DFT results

Q: What does r2SCAN ΔSCF on r2SCAN+rVV10 geometries give for a surface W atom (bonded to 2 O and 10 W, and to C of the adsorbate; 1.1 Å below the adsorbate-free surface's top heavy atom) beside the adsorbed product of the step InMe3 → InMe2* + Me* on W(110), with half a layer of O in threefold hollows (2×1) (coverage 0.88 per nm²) (remark: its lab check passed, but had no case like this; the product may have lower forms)?
A: The W 4f7/2 core-level binding energy (CLBE, Fermi-level reference, aligned to one measured peak) is 31.87 eV, the XPS chemical shift of W 4f7/2 from the substrate component is 0.48 eV, the initial-state part of BE(W 4f7/2) − BE(substrate W 4f7/2) is 0.58 eV and the final-state contribution to the W 4f7/2 core-level shift relative to the substrate peak is -0.10 eV.

Q: What does RPBE on r2SCAN geometries give for an extra Zn atom in amorphous Ti42Si8N50 (relaxed from the largest voids, mean over sites) (remark: not checked against measurements; a learned potential made the glass; the glass settled further at some sites)?
A: The E_sol vs. bulk Zn is 0.78 eV.

Task: estimate the r²SCAN result for a Zn atom (bonded to 5 O; 2.55 Å from the defect) at interstitial H (charge -1; as H on metal; nearest metals In at 1.9 Å, In at 2.5 Å, In at 2.5 Å, Zn at 2.5 Å and Ga at 2.7 Å) in amorphous oxide with a metal composition of In:Ga:Zn = 2:1:3 (remark: such values missed their lab check; a learned potential made the glass; usually not the lowest form at this charge).
Answer: ⁶⁷Zn NMR quadrupolar coupling parameter C_Q -27.4 MHz and electric field gradient asymmetry parameter 0.40

Q: What does r2SCAN+rVV10 with HSE06 band edges + a hydrogenic model with r2SCAN's band mass give for Cd on Bi's site in BiSbTe3 in P2/m (an ordered alloy, in the growth that favours it most, with chemical potentials relative to the elements of -1.03 eV for Cd and -0.67 eV for Bi) (remark: an unsure finite-size correction; not checked against measurements)?
A: The formation energy (charge 0, Fermi level at VBM) is 0.37 eV.

Task: estimate the HSE06 on r2SCAN geometries result for In_P substitutional defect at a 30° Shockley partial with P core in InP (indium phosphide) in F-43m, No. 216 (Burgers vector 1/6⟨112⟩, line along ⟨110⟩, glide plane (111), core structure: glide set, with its core atoms paired along the line, one defect per 16.7 Å of line) (remark: not checked against measurements).
Answer: charge transition level ε(-1/-2) in the bulk, relative to the VBM 1.29 eV

Task: estimate the HISS result for O vacancy close to the Ge(001)/HfO2 interface (4.4 Å into the amorphous HfO2 from interface 2, the lower (001) face of Ge against HfO2, at a site bonded to 3 Hf, Fermi level at the VBM of Ge, against O2 molecules) (remark: one site in one model; a lower structure may be missing; not checked against measurements).
Answer: defect formation energy in charge state +2 2.57 eV

Q: What does LAK on r2SCAN geometries give for an O atom (bonded to 4 In; 3.00 Å from the defect) at interstitial H (charge -1; as a hydroxyl; nearest metals In at 2.6 Å, In at 2.8 Å, In at 2.8 Å, In at 2.8 Å and In at 3.2 Å) in amorphous In-Zn oxide (In:Zn = 2:1) (remark: such values missed their lab check; a learned potential made the glass; it may ionize in a larger cell; metals trap two of the electrons, and in HSE06 such forms are almost never as stable as charge +1; includes a lasting rearrangement of the glass)?
A: The ¹⁷O quadrupolar coupling constant C_Q is 1.78 MHz.

Q: What does HSE06-D3(BJ) on r2SCAN+rVV10 geometries give for one Kr atom on free-standing monolayer 1H-MoS2 with a hole of one ring (three Mo and three S columns) (at the vdW adsorption minimum)?
A: The calculated Γ-point band gap (72-atom sheet supercell) is 0.59 eV.

Task: estimate the r2SCAN-D4//ωB97X-D3(BJ) result for the gas-phase protolysis Hf(N(CH3)2)4 + CH3CH(CH3)OH → Hf(CH3CH(CH3)O)(N(CH3)2)3 + HN(CH3)2 (remark: the same calculation in ωB97M-V missed its lab check on activation energies).
Answer: activation enthalpy at 298 K relative to the separated reactants on the singlet surface -53.0 kJ/mol

Q: What does RPBE at r2SCAN's lattice give for a complex of carbon on the silicon site and scandium at the silicon position in 4H-SiC in P6_3mc, No. 186 (4H polytype, -1 charge state, C1 symmetry)?
A: The ⟨d(C–C)⟩ over 2 C neighbors of the defect C (96-site cell, single k-point) is 1.616 Å.

Task: estimate the r²SCAN result for an O atom (neighbours Zn at 1.95 Å (which has 4 O), In at 2.18 Å (5 O), In at 2.20 Å (4 O), In at 2.20 Å (5 O); 2.47 Å from the defect) at interstitial H (charge -1; as H on metal; nearest metals In at 1.9 Å, In at 2.0 Å, Zn at 2.5 Å, In at 3.0 Å and In at 3.6 Å) in amorphous In-Ga-Zn oxide (In:Ga:Zn = 10:1:1) (remark: not checked against measurements; a learned potential made the glass; usually not the lowest form at this charge; without the cell's charged background, about 0.2 eV higher per unit of positive charge; with the core hole its sign may differ).
Answer: initial-state O 1s binding energy relative to the average for oxygen in the defect-free film -0.17 eV and initial-state O 1s core-level shift (CLS) from the same atom's binding energy in the pristine structure -0.62 eV

Task: estimate the HISS result for a complex of iron at the gallium position and an interstitial hydrogen atom in beta-Ga2O3 in C2/m, No. 12 (at the Ga site with 6 O neighbors (average distance 2.00 Å), spin moment 5 μB in the +1 charge state and 4 μB in the 0 charge state, with the +1 charge state in a metastable structure) (remark: such values missed their lab check).
Answer: luminescence band width at 0 K for capture of an electron by the defect with charge +1 0.56 eV

Q: What does LAK ΔSCF on r2SCAN geometries give for an O atom (bonded to 1 Si at 1.57 Å and 1 Mg at 1.84 Å with an angle of 123°; bonded to the added Mg; 4.6 Å into the amorphous SiO2 from the electrode's outer plane) at Mg on Si's site (3.2 Å into the amorphous SiO2 from the electrode's outer plane) in a stack of Mo(110)–amorphous SiO2–Mo(110) junction with O added at an areal density of 1.8 nm⁻² (remark: atoms' shifts narrowly missed their lab check; one small model of the interface; the stack has a lower, rebuilt form; includes a wider rearrangement of the stack; the shift's zero is unsure by a few tenths of an eV)?
A: The ΔBE(O 1s) vs. the defect-free a-SiO2 average at 3–5.5 Å from the metal is -1.87 eV.

Task: estimate the rev-vdW-DF2 result for a bilayer of GaSe-type Ga2SSe (Se-Ga-Ga-S from the bottom) on GaSe in AbbA BccB stacking (anion positions in capital letters, lowest plane first, strained to remove the lattice mismatch) (remark: not checked against measurements).
Answer: calculated band gap 1.5 eV

Task: estimate the r2SCAN-D4/SMD//B3LYP-D4 result for the aqueous Ge(OH)F2-OGe(OH)3 + H3PO4 reaction (Ge–O cleavage, GeO2 cluster model) (3 additional explicit water molecules, 1 M etchant, associative mechanism) (remark: this method missed its lab check).
Answer: relative Gibbs energy of intermediate 4 (adduct, 25 °C, separated reactants taken as zero) -20.1 kJ/mol

Task: estimate the r²SCAN result for W interstitial in a-TiO2 (q = +4, ensemble mean over amorphous models, lowest-energy site in each) (remark: this method missed its lab check; a learned potential made the glass; charge or spin leaves the guest in some cells).
Answer: NN distance around W 1.87 Å

Q: What does RPBE give for Al at the coincidence interface of Ir(111) with Al-terminated α-Al2O3(0001) (interfacial solute density of one atom per 0.77 nm², 3:1 surface cells in coincidence at 30°, Al2O3 side strained by -1.1% and -1.1%) (remark: the same calculation in r2SCAN missed its lab check; an idealized interface, with no sites tried inside the Al2O3; the cell's two interfaces act on each other across the thin layer)?
A: The Rice-Wang strengthening energy per solute atom (positive = strengthening, negative = embrittling), solute remaining on the Ir surface is 0.60 eV.

Q: What does r²SCAN give for the oxygen vacancy with an added nitrogen atom near the interface of orthorhombic Hf0.5Zr0.5O2(100) deposited on amorphous Al2O3 (distance from interface 1 into the amorphous Al2O3: 0.7 Å) (remark: one site in one model; a lower structure may be missing; the defect moves or rebonds away from this site; includes a wider rearrangement of the stack; not checked against measurements)?
A: The Eb(N) at constant q = +2 (vs. free N atom, Eb > 0 means bound) is 1.43 eV.

Q: What does HISS give for a complex of magnesium at the hafnium position and an interstitial hydrogen atom in ordered Hf0.5Zr0.5O2 in Pc, No. 7 (overall spin moment 1 μB when the defect charge is -2, 0 μB when it is -3) (remark: one charge is never the lowest (negative U); the pair isn't bound at some charges; one vibration describes it poorly; the host also self-traps holes; such values missed their lab check)?
A: The emission linewidth at 0 K for hole capture by the -3 charge state is 0.54 eV.

Task: estimate the transition-state theory on r2SCAN+rVV10 result for the reaction Ge-S + H2 → Ge-H + H-S of one molecule with one Ge-S bond in non-crystalline GeS2 (for cleavage of one 2.25 Å bond selected for a low transition-state energy, where the attacked Ge has 4 S neighbors and the departing S has 2 Ge neighbors, with an Ge–S–Ge angle of 104°) (remark: not checked against measurements; a learned potential made the glass; other bonds change too; the highest of 2 saddles; rough, as the saddle's unstable mode wasn't resolved; includes a lasting rearrangement of the glass; a higher saddle may lie on the way; no tunnelling or back reaction).
Answer: log10 of the rate in s⁻¹, normalized per bond, at the equilibrium gas loading for 1 bar and 400 °C 1.2 and log10 of the rate in s⁻¹, normalized per bond, at the equilibrium gas loading for 1 bar and 900 °C 3.6

Task: estimate the r2SCAN ΔSCF on HSE06 geometries result for an O atom (bonded to 2 Si at 1.58 to 1.70 Å with an angle of 133°; 3.1 Å from the defect's centre; 2.8 Å into the amorphous SiO2 from the interface) at an O vacancy with added 2 F (charge -2; 0.2 Å into the amorphous SiO2 from the interface) in a stack of monoclinic-phase (001) HfO2 on top of a-SiO2 (remark: atoms' shifts narrowly missed their lab check; one small model of the interface; atoms move off their sites).
Answer: O 1s core-level shift relative to the same atom in the defect-free structure -2.71 eV

Task: estimate the ωB97X-D3(BJ) result for the reactant complex of the gas-phase abstraction Mo((CH3)3CN)2Cl2 + CH3 → Mo(CH3C(CH2)(CH3)N)((CH3)3CN)Cl2 + CH4 (doublet).
Answer: entropy minus the summed entropies of the isolated reactants, all at 1 bar and 298 K -123.9 J/(mol K), length of the additional Mo-C bond between the two reactants 2.92 Å, Mayer bond order of the additional Mo–C bond between the two reactants 0.27, sum of Hirshfeld charges on the atoms of the first reactant -0.05 e and net spin population on the first reactant fragment 0.15

Q: What does r²SCAN give for interstitial hydrogen in amorphous SnO2 (charge +1, hydroxyl O bonded to Sn at 2.08 and 2.18 Å, next O at 1.67 Å from H) (remark: a learned potential made the glass; this method's wavenumbers just missed their lab check)?
A: The harmonic wavenumber of the O–H stretching mode is 3104 cm^-1, the oxygen–hydrogen bond length is 0.997 Å and the Bader charge of H is 0.64 e.

Task: estimate the r2SCAN+rVV10 result for the reaction Ge-Se + NH3 → Ge-NH2 + H-Se of one molecule with one Ge-Se bond in non-crystalline GeSe2 (at one 2.4 Å bond picked for a low product, with the attacked Ge bonded to 4 Se, and the leaving Se to 1 Se and 1 Ge at an angle of 108° to the bond) (remark: barely checked against measurements; a learned potential made the glass; probably about 0.2 eV too low, to judge by coupled cluster on molecules; the highest of 2 saddles; a higher saddle may lie on the way).
Answer: transition state energy ETS (referenced to the free gas and pristine glass) 0.53 eV and activation energy relative to the molecule's lowest-energy state next to the bond 0.24 eV